Computed values

Within r2SCAN, LaScB12 [P4/mmm] is found to have a wavelength (dip in reflectance) of 660 nm and a reflectance (dip in reflectance) of 14 %.

HfRh2IrB [P4/mmm] was studied in r2SCAN, where its wavelength (dip in reflectance) equals 570 nm and its reflectance (dip in reflectance) equals 41 %.